crystal; space group; system; functional; remark; result
BaHfSbBi; R3m; -; WC; -; "D(E) averaged from about 0.2 eV below to about 0.2 eV above E_F 0.245 states/eV per atom; ⟨v_F⟩ 5.619 10⁵ m/s"
CdCa3Rb4Cl12; Im-3m; +0.75% [001] uniaxial strain; DFT (LDA); doubtful; directional harmonic mean hole mass ⟨1/m_h*⟩⁻¹ 1.491 m0
InScY2N4; Cm; -; PET-OMAD-S (machine-learned potential); -; "Hill shear modulus 98.31 GPa; VRH Young's modulus 246.1 GPa; Poisson's ratio (Voigt–Reuss–Hill average) 0.252; speed of sound (longitudinal, polycrystalline) 6.895 km s⁻¹; polycrystalline transverse sound velocity 3.971 km s⁻¹; θ_D from elastic constants 556.8 K"
AgBSi; P63/mmc; -; LAK; -; D(E) averaged from about 0.2 eV below to about 0.2 eV above E_F 0.135 states/eV per atom
H4MgCdO4; -; 2D sheet, both in-plane lattice constants changed by +4%; DFT-r2SCAN; -; "thickness excluding van der Waals radii 3.984 Å; shortest O–neighbor distance in the first coordination shell 0.962 Å; longest center-to-vertex distance in the O coordination polyhedron 0.963 Å"
ZnCd3S4; Pm; -1% (001) biaxial strain; Stillinger-Weber (force field); -; volume per atom 23.2 Å³/atom
GaB5N4Sb2; Amm2; -; PBE+D3(BJ); -; "density 4.635 g/cm^3; average nearest-neighbor distance 1.616 Å; a 5.909 Å; b-axis length 2.708 Å; lattice parameter c 18.96 Å; average nearest-neighbor distance at the 3-coordinate Sb site 2.513 Å"
Ge3Pb2C3; P3m1; -; DFT-r2SCAN; doubtful: it includes the strain energy of another functional's geometry; E_f 0.89 eV per atom